Simulation summary

We ran ωB97M-V/SMD//B3LYP-D4 on the aqueous cleavage of the Si-As bond of SiH2(OH)-AsH2 (a cluster model of arsenic-doped silicon) by OH⁻ (3 further explicit waters, etchant at 1 mol/L, associative path) (remark: this method missed its lab check) and found that its in vacuo electronic energy contribution to the free energy of activation at 25 °C is 45.0 kJ mol⁻¹, its continuum solvation term of the activation Gibbs energy ΔG‡ at 25 °C is 3.7 kJ mol⁻¹, its ZPE contribution to ΔG‡ at 25 °C is -2.7 kJ mol⁻¹, its thermal enthalpy contribution to the Gibbs free energy of activation at 25 °C is -3.6 kJ mol⁻¹ and its entropy term (-TΔS) of the free energy barrier at 25 °C is 10.0 kJ mol⁻¹. When the initial uptake of Mo(CO)6 after the inhibitor 2,2,6,6-tetramethyl-3,5-heptanedione (enol) (100 Pa; a layer with a one-molecule gap in each cell wherever it stays) on bare W(110) versus amorphous Si3N4 with 4.3 NH2 and 4.3 NH per nm² (precursor at 10 Pa) is calculated with transition-state theory on r2SCAN+rVV10 (no better than guessing on published processes) (remark: this method missed its lab check on sticking probabilities; first steps on ideal surfaces, not a film's selectivity; one patch of a glass that a learned potential made; the slab has a lower form; this approach missed its lab check on selectivity; uptake on W(110) may be too high), the log10 of the W(110)/Si₃N₄ uptake rate ratio at 150 °C is 11.8, the log10 of the W(110)/Si₃N₄ uptake rate ratio at 250 °C is 10.3 and the log10 of the W(110)/Si₃N₄ uptake rate ratio at 350 °C is 9.3. We ran DFT-r2SCAN on an In atom (bonded to 7 O; 2.99 Å from the defect) at an O vacancy holding two H (charge +2; as one H on metal and a hydroxyl; the missing O was bonded to 3 In and 1 Zn; nearest metals Zn at 1.8 Å, In at 2.1 Å, In at 2.4 Å, In at 2.4 Å and Ga at 3.8 Å) in amorphous InGaZnO_x (In/Ga/Zn molar ratio 2/1/1) (remark: not checked against measurements; a learned potential made the glass; without the cell's charged background, about 0.2 eV higher per unit of positive charge; with the core hole its sign may differ) and found that its In 1s BE shift (initial state only) vs. mean In BE of the defect-free film is 0.15 eV and its initial-state indium 1s core-electron binding energy minus that of the same atom without the defect is 0.37 eV. When bis(tert-butylimido)bis(dimethylamido)molybdenum adsorbed on a full inhibitor layer of pyridine (bound by pyridine → C5H4N* + ½ H2; 4.7 per nm²), less one molecule per cell, on bare W(110) (1.48 nm² cell, gas at 10 Pa) is calculated with transition-state theory on optB88-vdW//r2SCAN+rVV10 (remark: not checked against measurements; with estimated vibrations), the base-10 logarithm of the equilibrium fractional coverage of the intact adsorbate at 250 °C, without reactions is -4.7. When Cl at the coincidence interface of Ru(0001) with β-Si3N4(0001) (substituting on the most compressed Ru site, one solute atom per 1.58 nm², matched at 25:3 surface cells, rotated by 30°, Si3N4 strained by 2.6% and 2.6%) is calculated with DFT-r2SCAN (remark: not checked against measurements; an idealized interface, with no sites tried inside the Si3N4), the segregation energy ΔE_seg from a bulk Ru substitutional site (negative if bound) is -0.94 eV. We ran optB88-vdW//rev-vdW-DF2 on the reaction cyclo[CCCHCHCH]* → CCHCHCHC* on Ru/Si-terminated CsCl-type RuSi(110) (remark: the same calculation in rev-vdW-DF2 missed its lab check) and found that its reaction barrier measured from the adsorbed reactant is 0.93 eV. When the etch step (*Si)SiI3 + HF(g) + H2O(g) → *SiH + H2O(g) + SiI3F(g) (HF breaking the last Si-Si back bond, with H2O as the proton's relay) on (111) surface of silicon with every outermost atom terminated by a single hydrogen atom (lateral cell size: 1.15 nm²) is calculated with HSE06-D3(BJ)//r2SCAN+rVV10 (remark: its k-points omit Γ, so the gap may be too wide; the saddle covers only part of the step), the theoretical HOMO–LUMO gap of the thin slab at the transition state, including surface states is 1.52 eV. When the etch step *RhF + *F → RhF2(g) (the Rh is an adatom, and takes F from the terrace) on Rh(111) with 4.0 F per nm² on its terrace (0.99 nm² cell) is calculated with r2SCAN+rVV10 (remark: not checked against measurements; r2SCAN+rVV10's magnetism here may be an artefact; the open-shell product is less sure; the saddle may be that of another motion), the overall activation barrier including product desorption (maximum energy increase from any state to a subsequent one) is 3.40 eV. When an O atom (of a hydroxyl; neighbours Ga at 2.00 Å (which has 6 O), In at 2.17 Å (4 O); H at 0.970 Å; 0.97 Å from the defect) at interstitial H (charge -1; as a hydroxyl; nearest metals In at 2.6 Å, Ga at 2.6 Å, Ga at 2.8 Å, In at 2.8 Å and In at 3.1 Å) in amorphous In-Ga-Zn oxide (In:Ga:Zn = 10:1:1) is calculated with DFT-r2SCAN (remark: not checked against measurements; a learned potential made the glass; it may ionize in a larger cell; metals trap two of the electrons, and in HSE06 such forms are almost never as stable as charge +1; includes a lasting rearrangement of the glass; without the cell's charged background, about 0.2 eV higher per unit of positive charge; with the core hole its sign may differ), the O 1s BE shift (initial state only) vs. mean O BE of the defect-free film is 0.97 eV and the initial-state oxygen 1s core-electron binding energy minus that of the same atom without the defect is 1.25 eV. We ran ωB97M-V//ωB97X-D3(BJ) on the gas-phase reaction e + MoO₂ClI → MoOClI + O⁺ + 2e (remark: not checked against measurements) and found that its thermochemical threshold Eth(0 K) is 19.49 eV. When the elementary step *Si₃H₈ → *SiH₃SiH₂SiH₂ + *H on the Ni/Si-terminated (010) facet of NiSi in the cell setting with b < a < c is calculated with RPBE//rev-vdW-DF2 (remark: the barrier may be too low, as DFT didn't follow the whole path), the transition-state energy relative to the gas-phase reactant is -0.17 eV. When an isolated system of one neutral neon atom and one neutral antimony atom (in the lowest electronic state located) is calculated with scalar-relativistic r2SCAN, the excitation energy from the lowest to the next electron configuration found at 0.2 Å is 0.19 eV, the excitation energy from the lowest to the next electron configuration found at 0.25 Å is 0.20 eV, the excitation energy from the lowest to the next electron configuration found at 1.6 Å is 0.89 eV, the excitation energy from the lowest to the next electron configuration found at 1.8 Å is 0.42 eV, the excitation energy from the lowest to the next electron configuration found at 2 Å is 0.15 eV and the excitation energy from the lowest to the next electron configuration found at 2.2 Å is 0.65 eV. When neutral Si–O bond hydrolysis in Si(OH)₃–OSi(OH)₃ (SiO₂ cluster model) in water (1 further explicit water, in pure water, associative path) is calculated with LC-ωPBE-D3(BJ)/SMD//B3LYP-D4 (remark: this method missed its lab check), the G(reactant complex) − G(separated reactants) at 25 °C is 5.8 kJ mol⁻¹, the Gibbs free energy change at 25 °C from the separated reactants to transition state 1 (Si-O bond-forming step) is 64.5 kJ mol⁻¹, the Gibbs free energy of the intermediate (adduct) relative to the separated reactants at 25 °C is 62.2 kJ mol⁻¹, the Gibbs free energy of TS2 (Si–O bond cleavage with 2 H transfers) relative to the separated reactants at 25 °C is 108.6 kJ mol⁻¹ and the G(product complex) − G(separated reactants) at 25 °C is 23.9 kJ mol⁻¹. We ran r2SCAN+rVV10 with PBEsol's Born charges and ε∞ on rutile TiO2 with 1 Si for Ti in 8 formula units ((110) film clamped to the lattice of RuO2, space group P1, the ideal rutile cell's axes a ≤ b, single domain at 0 K and fixed strain) (remark: this method missed its lab check; a very soft mode makes the permittivity uncertain normal to the film; for one orientation of the dopants; the cell is polar, so this may be a frozen ferroelectric's response; undoped rutile TiO2 comes out much too soft) and found that its directionally averaged static relative permittivity εr is 195, its static k value in the film thickness direction is 119, its εa(0) is 119, its static permittivity εb is 153 and its static dielectric constant along c is 312. When tetrakis(dimethylamido)hafnium adsorbed on a full inhibitor layer of butyl(dimethylamino)dimethylsilane (bound by SiMe2(nBu)(NMe2) → SiC8H20N* + ½ H2; 1.3 per nm²) on clean (111) facet of Cu (1.48 nm² periodic slab model) is calculated with transition-state theory on optB88-vdW//r2SCAN+rVV10 (remark: not checked against measurements; with estimated vibrations), the Arrhenius activation energy Ea,des for desorption of the intact molecule, T = 250 °C is 0.98 eV, the log10 of the first-order rate constant for molecular desorption in s⁻¹ at 150 °C is 7.4, the log10 of the first-order rate constant for molecular desorption in s⁻¹ at 250 °C is 9.6 and the log10 of the first-order rate constant for molecular desorption in s⁻¹ at 350 °C is 11.1. When polar orthorhombic ZrO₂ with Si substituting for 6.25% of the cations (cell and ions relaxed to zero stress, single Zr₃₀Si₂O₆₄ SQS cell) is calculated with DFT-HSE06 (remark: not checked against measurements; the polar phase is strongly distorted), the cell parameter a is 5.318 angstrom, the unit-cell edge b is 5.044 angstrom and the unit-cell dimension along the c axis is 5.061 angstrom. We ran transition-state theory with Eckart tunneling on ωB97M-V//ωB97X-D3(BJ) on the exchange reaction ScBr₃(g) + SiH₂Cl₂(g) → ScBr₂Cl(g) + SiH₂BrCl(g) (remark: not checked against measurements) and found that its log10 k at 100 °C (high-pressure limit, k in cm³ molecule⁻¹ s⁻¹) is -16.8, its log10 k at 200 °C (high-pressure limit, k in cm³ molecule⁻¹ s⁻¹) is -16.4, its log10 k at 300 °C (high-pressure limit, k in cm³ molecule⁻¹ s⁻¹) is -16.0 and its log10 k at 400 °C (high-pressure limit, k in cm³ molecule⁻¹ s⁻¹) is -15.8. We ran r2SCAN+rVV10 on P21/c Hf₀.₅Zr₀.₅O₂ with 6.25% of the cations replaced by Gd, charge-balanced by O vacancies at 1.56% site concentration (Hf₁₅Zr₁₅Gd₂O₆₃ SQS supercell, one configuration, matched to the polar phase's (001) plane at +3% biaxial strain, own lowest-energy orientation) and found that its ECN of O is 3.4 and its average bond distance of O to its bonded neighbors is 2.144 angstrom. When In on Si's site in CoSi [P213] is calculated with DFT-PBEsol (remark: not checked against measurements), the formation energy relative to the most stable In site in the extreme Co-rich limit, where a native defect has zero formation energy is 0.00 eV, the formation energy relative to the most stable In site in the extreme Si-rich limit, where a native defect has zero formation energy is 0.00 eV and the ΔEf relative to the most stable In site (midpoint chemical potentials) is 0.00 eV. We ran transition-state theory on rev-vdW-DF2//r2SCAN+rVV10 on methoxo(methyl)bis(methylcyclopentadienyl)hafnium adsorbed on a full inhibitor layer of bis(dimethylamino)dimethylsilane (bound by SiMe2(NMe2)2 + H* → SiC4H12N* + C2H7N; 1.7 per nm²), less one molecule per cell, on amorphous HfO2 with 6.7 OH per nm² (1.19 nm² cell) (remark: not checked against measurements; one patch of a glass that a learned potential made; with estimated vibrations) and found that its Arrhenius activation energy Ea,des for desorption of the intact molecule, T = 250 °C is 1.11 eV, its log10 of the first-order rate constant for molecular desorption in s⁻¹ at 150 °C is 5.5, its log10 of the first-order rate constant for molecular desorption in s⁻¹ at 250 °C is 8.0 and its log10 of the first-order rate constant for molecular desorption in s⁻¹ at 350 °C is 9.7. We ran PBEsol + dilute-defect thermodynamics on tetragonal Zr₂Si [I4/mcm, no. 140] (0.2 at.% Zr-rich) (remark: the same calculation in r2SCAN missed its lab check on diffusion in compounds; a lower path may exist) and found that its Q_eff ∥ c (300 °C, Si antisite-vacancy pair, formation + migration) is 11.30 eV. We ran transition-state theory on HSE06-D3(BJ)//r2SCAN+rVV10 on the reaction SiH2CH3* → SiH* + CH4(g) (elimination from an adsorbed fragment; the group's CH3 leaves with one of its own H atoms) at the two atoms of one dimer (Ge-SiH2CH3 and Ge-H) on hydrogen-passivated (2×1) reconstruction of the silicon (001) surface, outside the reaction site (2.36 nm² simulation cell) (remark: not checked against measurements) and found that its log10 of the rate constant in s⁻¹ at 400 °C is -7.7, its log10 of the rate constant in s⁻¹ at 600 °C is -2.9, its log10 of the rate constant in s⁻¹ at 800 °C is 0.1 and its log10 of the rate constant in s⁻¹ at 1000 °C is 2.2. We ran DFT-PBEsol on polar orthorhombic (Pca21) ZrO₂ with Co on 3.12% of the cation sites and compensating vacancies on 1.56% of the O sites (zero stress, single Zr₃₁CoO₆₃ SQS, single domain, axis 1 ∥ long axis, axis 3 ∥ P (fluorite reference)) (remark: not checked against measurements) and found that its elastic stiffness constant C44 is 75 GPa, its elastic stiffness constant C55 is 73 GPa and its elastic stiffness constant C66 is 109 GPa. We ran PBE0-D3(BJ)//ωB97X-D3(BJ) on the gas-phase dissociative ionization e⁻ + PF4 → PF3⁺ + F + 2 e⁻ (remark: not checked against measurements) and found that its thermochemical threshold Eth(0 K) is 13.65 eV. We ran ωB97M-V//ωB97X-D3(BJ) on the gas-phase dissociation Ru(Me-amd)(CO)2⁻ → Ru(CO)2 + Me-amd⁻ (Me-amd: N,N'-dimethylacetamidinato) (remark: not checked against measurements) and found that its energy change on dissociation at 0 K is 3.84 eV. We ran PBE0-D3(BJ)//ωB97X-D3(BJ) on the gas-phase dissociative ionization e⁻ + InMe(NHtBu) → InMe + NHtBu⁺ (rearranged) + 2 e⁻ (remark: not checked against measurements) and found that its thermochemical threshold Eth(0 K) is 6.29 eV. When decomposition of adsorbed CC(CF₃)O to adsorbed CF₃CO and adsorbed atomic carbon on the Ir(111) surface is calculated with RPBE//rev-vdW-DF2, the reaction barrier measured from the adsorbed reactant is 0.63 eV. When one tantalum atom on an unsupported 1T-HfSe₂ monolayer with two selenium vacancies, one on each side, at the closest possible distance (adatom at its binding site) is calculated with r2SCAN+rVV10 (remark: this method missed its lab check), the distance from the sheet's mid-plane is 1.73 angstrom. When the reaction BHBr2* → BHBr* + Br* on Mo(111) is calculated with r2SCAN+rVV10//rev-vdW-DF2 (remark: the same calculation in rev-vdW-DF2 missed its lab check; a reactant or product has no intact minimum; further bonds break past the saddle), the reaction barrier measured from the adsorbed reactant is 0.05 eV and the transition-state energy relative to the gas-phase reactant is -3.16 eV. We ran DFT-HSE06 on a Si dangling bond (backed by three Si, a model of the Pb1 centre) near the interface of model 2 of the SiO₂/Si(001) interface (1.1 Å into the Si from interface 2, total charge 0, reaction: Si• + H2 → Si-H + H) (remark: one path at one site in one model; the released atom ends up bonded, not free; this method missed its lab check) and found that its energy barrier from the initial state to the transition state is 1.02 eV, its reverse energy barrier is 0.65 eV and its energy of reaction (final minus initial state) is 0.37 eV. When planar-constrained hexagonal h-AlN with 33.3% of the cations replaced by Zn and 16.7% by Ta (cell and ions relaxed to zero stress, single Al₂₄Zn₁₆Ta₈N₄₈ SQS cell) is calculated with HSE06 on r2SCAN+rVV10 geometries (remark: not checked against measurements), the energy relative to the wurtzite-type (B4) structure is 121.2 meV per formula unit. When the CsCl-type NiAl(110) / 4 atomic planes of W2N (fcc metal with ordered N in half of its octahedral holes)(001) / CsCl-type NiAl(110) junction (films in order from the bottom, supercell of 3/2/3 surface cells, strained ≤ 3.7% to match, close-packed rows of each film at 11° then 11° to those of the film below) is calculated with DFT-r2SCAN (remark: this method missed its lab check; an idealized interface), the Wad between W₂N and the overlying NiAl is 2.81 J/m².